Calculated properties

With vdW-DF, we obtain for PtTa2Te6 (#12) a DOS near E_F (about ±0.2 eV) of 0.475 states/eV per atom.
Calculations on CrPtF6 (#2) (spins alternating (100) planes) with SOGGA (remark: doubtful: the run may have ended in a false, metastable or unconverged electronic or spin state) yield a magnetic moment of 0.00 μB per atom.
With PET-OMat-S (machine-learned potential), we obtain for AgBr3 (#166) a V/N of 32.9 Å3/atom.
Calculations on CoIr6Al (P4/mmm) with GGA-PBEsol yield a mass density of 19.03 g/cm3, an average nearest-neighbor distance ⟨d_NN⟩ of 2.642 Å, a lattice constant a of 3.774 Å, a unit cell dimension c of 7.593 Å and a mean Ir-site bond distance (CN = 12) of 2.674 Å.
Calculations on GaAl5P5As (P3m1) (-3.6% biaxial strain in the (0001) plane) with GGA-PBEsol yield a hole effective mass (harmonic mean over directions) of 0.362 m_0, an E_strain of 32.86 meV atom⁻¹ and a half-trace of the in-plane stress tensor (compression negative) of -7.286 GPa.
With r²SCAN, we obtain for BaCdSeTe (#160) a formation energy per atom of -1.30 eV atom⁻¹.
With TM, we obtain for Na2FeRuO6 (#148) a calculated band gap of 0.00 eV.
With HSE, we obtain for CsInBiH (P3m1) a R(589 nm) of 25.10 %, a n at 589 nm of 2.920, an optical constant k at λ = 589 nm of 0.477, a n at 193 nm of 1.229 and an optical constant k at λ = 193 nm of 1.694.